1. AgV₂(P₂O₇)₂ (P1̄, #2): r²SCAN+U valence-band effective DOS at 300 K 2.5e+20 per cm³, ΔE to next VB (same spin) 0.24 eV, energy separation between the spin-up and spin-down valence-band maxima 0.80 eV
2. Ba₂NpO₄ (I4/mmm, #139): r2SCAN valence-band effective DOS at 300 K 1.1e+20 per cm³, ΔE to next VB (same spin) 0.02 eV, energy separation between the spin-up and spin-down valence-band maxima 2.64 eV
3. Bi12CoO20 (I23): r²SCAN+U valence-band effective DOS at 300 K 5.4e+19 per cm³, ΔE to next VB (same spin) 0.00 eV, energy separation between the spin-up and spin-down valence-band maxima 0.24 eV
4. Sr2CrO4 (Pnma): r²SCAN+U valence-band effective DOS at 300 K 1.9e+20 per cm³, ΔE to next VB (same spin) 0.00 eV, energy separation between the spin-up and spin-down valence-band maxima 2.14 eV
5. Ni₂MnSbO₆ (P1, #1): r²SCAN+U valence-band effective DOS at 300 K 9.8e+19 per cm³, ΔE to next VB (same spin) 0.45 eV, energy separation between the spin-up and spin-down valence-band maxima 0.47 eV
6. RbCdPuS₃ (P2₁/m, #11): r²SCAN+rVV10 valence-band effective DOS at 300 K 6.3e+19 per cm³, ΔE to next VB (same spin) 0.25 eV, energy separation between the spin-up and spin-down valence-band maxima 1.82 eV
7. AgCrF₆ (P1̄, #2): r²SCAN+U+rVV10 valence-band effective DOS at 300 K 3.1e+20 per cm³, ΔE to next VB (same spin) 0.18 eV, energy separation between the spin-up and spin-down valence-band maxima 0.41 eV
8. VSb₄O₁₂ (P1, #1): r²SCAN+U valence-band effective DOS at 300 K 5.3e+20 per cm³, ΔE to next VB (same spin) 0.38 eV, energy separation between the spin-up and spin-down valence-band maxima 0.45 eV
9. CsCrF6 (R-3m): r²SCAN+U valence-band effective DOS at 300 K 1.4e+21 per cm³, ΔE to next VB (same spin) 1.23 eV, energy separation between the spin-up and spin-down valence-band maxima 1.36 eV
10. CrP3O9 (Cc): r²SCAN+U valence-band effective DOS at 300 K 2.2e+20 per cm³, ΔE to next VB (same spin) 0.05 eV, energy separation between the spin-up and spin-down valence-band maxima 0.97 eV
11. PbIn₂CrF₈ (P1̄, #2): r²SCAN+U valence-band effective DOS at 300 K 1.4e+21 per cm³, ΔE to next VB (same spin) 0.43 eV, energy separation between the spin-up and spin-down valence-band maxima 0.87 eV
12. BaV₃(BO₃)₄ (P1, #1): r²SCAN+U valence-band effective DOS at 300 K 7.2e+20 per cm³, ΔE to next VB (same spin) 0.02 eV, energy separation between the spin-up and spin-down valence-band maxima 1.48 eV
13. CsNiSbCl₆ (P312, #149): r²SCAN+U+rVV10 valence-band effective DOS at 300 K 1.3e+21 per cm³, ΔE to next VB (same spin) 0.95 eV, energy separation between the spin-up and spin-down valence-band maxima 0.06 eV
14. Mn₂₃FeO₃₂ (P1̄, #2): r²SCAN+U valence-band effective DOS at 300 K 1.3e+20 per cm³, ΔE to next VB (same spin) 0.03 eV, energy separation between the spin-up and spin-down valence-band maxima 0.24 eV
15. C₆H₁₆Cl₆N₄O₄Re (P1̄, #2): r²SCAN+rVV10 valence-band effective DOS at 300 K 5.9e+20 per cm³, ΔE to next VB (same spin) 0.00 eV, energy separation between the spin-up and spin-down valence-band maxima 0.66 eV
16. Mg2CrO4 (C2/c): r²SCAN+U valence-band effective DOS at 300 K 2.3e+20 per cm³, ΔE to next VB (same spin) 0.10 eV, energy separation between the spin-up and spin-down valence-band maxima 0.91 eV
17. C₁₂H₁₈Fe₃N₄O₁₈ (P1̄, #2): r²SCAN+U+rVV10 valence-band effective DOS at 300 K 9.2e+20 per cm³, ΔE to next VB (same spin) 0.00 eV, energy separation between the spin-up and spin-down valence-band maxima 0.27 eV
18. CoGe₂F₆ (C2/c, #15): r²SCAN+U valence-band effective DOS at 300 K 6.5e+20 per cm³, ΔE to next VB (same spin) 0.00 eV, energy separation between the spin-up and spin-down valence-band maxima 0.02 eV
19. ZrNb₃(PO₄)₆ (R3, #146): r2SCAN valence-band effective DOS at 300 K 5.5e+20 per cm³
20. Rb₂KHgF₆ (P1̄, #2): r2SCAN valence-band effective DOS at 300 K 5.9e+20 per cm³, ΔE to next VB (same spin) 0.81 eV, energy separation between the spin-up and spin-down valence-band maxima 0.16 eV
21. Fe4O5F3 (P-1): r²SCAN+U valence-band effective DOS at 300 K 1.3e+20 per cm³, ΔE to next VB (same spin) 0.16 eV, energy separation between the spin-up and spin-down valence-band maxima 0.12 eV
22. NaNi₂RuO₆ (R3, #146): r²SCAN+U valence-band effective DOS at 300 K 1.6e+21 per cm³, ΔE to next VB (same spin) 0.03 eV, energy separation between the spin-up and spin-down valence-band maxima 0.37 eV
23. CaMo₃(BO₃)₄ (C2, #5): r²SCAN+U valence-band effective DOS at 300 K 3.1e+20 per cm³, ΔE to next VB (same spin) 0.08 eV, energy separation between the spin-up and spin-down valence-band maxima 1.54 eV
24. K₂CuFe(CN)₆ (C2/m, #12): r2SCAN valence-band effective DOS at 300 K 2.4e+20 per cm³, ΔE to next VB (same spin) 0.01 eV, energy separation between the spin-up and spin-down valence-band maxima 0.00 eV
25. Cs₂CuMnS₄ (Fddd, #70): r²SCAN+rVV10 valence-band effective DOS at 300 K 1.1e+20 per cm³, ΔE to next VB (same spin) 0.00 eV, energy separation between the spin-up and spin-down valence-band maxima 0.18 eV
26. Ce₂BiCuS₅ (Pnma, #62): r2SCAN valence-band effective DOS at 300 K 2.9e+20 per cm³, ΔE to next VB (same spin) 0.00 eV, energy separation between the spin-up and spin-down valence-band maxima 0.46 eV
27. LiPb2NiO6 (P1): r²SCAN+U valence-band effective DOS at 300 K 7.4e+19 per cm³, ΔE to next VB (same spin) 0.76 eV, energy separation between the spin-up and spin-down valence-band maxima 0.80 eV
28. K₃InPu₂O₉ (P3̄m1, #164): r2SCAN valence-band effective DOS at 300 K 7.5e+20 per cm³, ΔE to next VB (same spin) 0.03 eV, energy separation between the spin-up and spin-down valence-band maxima 0.92 eV
29. Rb₂UI₂Br₄ (C2/m, #12): r²SCAN+U valence-band effective DOS at 300 K 3.4e+20 per cm³, ΔE to next VB (same spin) 0.00 eV, energy separation between the spin-up and spin-down valence-band maxima 0.55 eV
30. GeTa₃(PO₄)₆ (R3, #146): r2SCAN valence-band effective DOS at 300 K 5.8e+20 per cm³
31. CaCrSiO₅ (C2/c, #15): r²SCAN+U valence-band effective DOS at 300 K 6.3e+19 per cm³, ΔE to next VB (same spin) 0.02 eV, energy separation between the spin-up and spin-down valence-band maxima 1.19 eV
32. RbLiRuCl₆ (P312, #149): r²SCAN+rVV10 valence-band effective DOS at 300 K 2.7e+20 per cm³, ΔE to next VB (same spin) 1.24 eV, energy separation between the spin-up and spin-down valence-band maxima 0.59 eV